First-principles data

1. Lu4(CN2)3Cl6 in C2: DFT-PBE volume per atom 22.9 Å^3/atom